BaSe2S (P2_1) by r2SCAN+rVV10 => density 5.07 g/cm³, energy above competing phases 1 meV/atom, cohesive energy 3.96 eV/atom
1T-RhTe2 by vdW-DF-cx => density 8.40 g/cm³, energy above competing phases 28 meV/atom, states at Fermi level 0.54 per eV per atom; vs lab value: density 8.26 g/cm³ (X-ray density)
AlFe2Ho (R-3m) by DFT (r2SCAN) => density 7.80 g/cm³, energy above competing phases 31 meV/atom, states at Fermi level 0.61 per eV per atom
LaNi3Si2 (Imma) by DFT (r2SCAN) => density 7.02 g/cm³, energy above competing phases 76 meV/atom, cohesive energy 5.18 eV/atom, states at Fermi level 0.56 per eV per atom
huntite-type NdGa3B4O12 by DFT (r2SCAN) => density 4.98 g/cm³, energy above competing phases 3 meV/atom
Ta4CN (P-3m1) by DFT (r2SCAN) => density 15.28 g/cm³, energy above competing phases 58 meV/atom, cohesive energy 8.19 eV/atom, states at Fermi level 0.38 per eV per atom
SnTi2N (P6_3/mmc) by DFT (r2SCAN) => density 6.51 g/cm³, energy above competing phases 7 meV/atom, states at Fermi level 0.72 per eV per atom
Sn3Sr2O8 (C2/m) by DFT (r2SCAN) => density 5.64 g/cm³, energy above competing phases 20 meV/atom, cohesive energy 5.10 eV/atom
Cd3I2 (C2/m) by r2SCAN+D4 => density 5.78 g/cm³, energy above competing phases 100 meV/atom
Sc6ZnS4 (Cmcm) by DFT (r2SCAN) => density 3.71 g/cm³, energy above competing phases -9 meV/atom, cohesive energy 5.04 eV/atom, states at Fermi level 0.59 per eV per atom
Li2SiS3 (Cmc2_1) by r2SCAN+rVV10 => density 1.98 g/cm³, energy above competing phases -14 meV/atom, cohesive energy 4.09 eV/atom; vs lab value: density 1.97 g/cm³ (equilibrium orthorhombic, calculated from lattice parameters)
Cr4InCuTe8 (F-43m) by DFT (r2SCAN) => density 6.14 g/cm³, energy above competing phases 0 meV/atom, cohesive energy 3.18 eV/atom, states at Fermi level 0.06 per eV per atom
Bi3SnPt2 (P2_1) by r2SCAN+rVV10 => density 12.67 g/cm³, energy above competing phases 59 meV/atom, cohesive energy 4.18 eV/atom, states at Fermi level 0.50 per eV per atom
beta-Nb2N by OFR2 => density 8.27 g/cm³, states at Fermi level 0.39 per eV per atom; vs lab value: Nb2N (hexagonal, P63/mmc): density 8.31 g/cm³ (theoretical density)
SnRhBa (Pnma) by DFT (r2SCAN) => density 7.72 g/cm³, energy above competing phases 99 meV/atom, cohesive energy 4.16 eV/atom, states at Fermi level 0.70 per eV per atom
CdAg2GeTe4 (I-4) by r2SCAN+rVV10 => density 5.97 g/cm³, energy above competing phases 6 meV/atom, cohesive energy 2.89 eV/atom